DFT-HSE06 run on Si, Ga_Si-Fe_i associate, charge +1, spin 2, about Cs symmetry, nucleus: Si with 4 Si at 2.35 to 2.42 Å and 1 Fe at 2.46 Å, 2.46 Å from the atom with the most spin, mean of 2 alike finished: spin density integrated over the atom's Voronoi cell = 0.043 electrons, atomic s spin population ρ_s (PAW sphere) = -0.001 electrons, local p-channel spin population (PAW-sphere projection) = 0.015 electrons, d-projected spin magnetization within the atom's PAW sphere = 0.004 electrons
DFT-HSE06 run on α-quartz SiO2 (P3_221), As_Si-F_i associate, charge -1, spin 1/2, about C1 symmetry, nucleus: Si with 4 O at 1.59 to 1.63 Å, 3.04 Å from the atom with the most spin (remark: this charge is never the stable one) finished: spin density integrated over the atom's Voronoi cell = 0.001 electrons, atomic s spin population ρ_s (PAW sphere) = -0.001 electrons, local p-channel spin population (PAW-sphere projection) = -0.001 electrons, d-projected spin magnetization within the atom's PAW sphere = 0.002 electrons
PBEsol on HSE06 geometries run on HfO2 (Pca2_1), H_i center, charge 0, spin 1/2, about C1 symmetry, nucleus: Hf with 7 O at 2.04 to 2.32 Å and 1 H at 2.30 Å, 2.3 Å from the atom with the most spin (remark: this charge is never the stable one; the electron may be partly the host's own) finished: spin density integrated over the atom's Voronoi cell = 0.084 electrons
DD-PBE0 on HSE06 geometries run on β-Si3N4, C_N-P_Si associate, charge -1, spin 1/2, on the N site with 3 Si at a mean 1.74 Å, about Cs symmetry, nucleus: Si with 4 N at 1.68 to 1.74 Å, 3.0 Å from the atom with the most spin, mean of 2 alike (remark: this charge is never the stable one) finished: spin density integrated over the atom's Voronoi cell = 0.044 electrons
DD-PBE0 on HSE06 geometries run on 4H-SiC (P6_3mc), Va_Si-H_i associate, 4H polytype, charge -1, spin 1, on the hexagonal site of Si, about C3v symmetry, nucleus: Si with 4 C at 1.88 to 1.89 Å, 4.65 Å from the atom with the most spin, mean of 3 alike finished: spin density integrated over the atom's Voronoi cell = 0.003 electrons
DFT-HSE06 run on GaAs, N_As-Va_As associate, charge 0, spin 1/2, about C1 symmetry, nucleus: As with 4 Ga at 2.44 to 2.56 Å, 2.56 Å from the atom with the most spin (remark: this charge is never the stable one) finished: spin density integrated over the atom's Voronoi cell = 0.074 electrons, atomic s spin population ρ_s (PAW sphere) = 0.008 electrons, local p-channel spin population (PAW-sphere projection) = 0.033 electrons, d-projected spin magnetization within the atom's PAW sphere = 0.001 electrons
DFT-HSE06 run on zinc-blende SiGe (F-43m), N on Si's site, an ordered alloy, charge 0, spin 1/2, about Td symmetry, nucleus: Ge with 4 Si at 2.40 to 2.41 Å, 8.05 Å from the atom with the most spin, mean of 12 alike finished: spin density integrated over the atom's Voronoi cell = 0.004 electrons, atomic s spin population ρ_s (PAW sphere) = 0.001 electrons
PBEsol on HSE06 geometries run on ordered Hf0.5Zr0.5O2 (Pc), Va_Hf center, polar orthorhombic phase, Hf and Zr in alternate (001) planes, charge -1, spin 1/2, about C1 symmetry, nucleus: Zr with 7 O at 2.04 to 2.29 Å, 5.12 Å from the atom with the most spin (remark: the state is in doubt) finished: spin density integrated over the atom's Voronoi cell = 0.000 electrons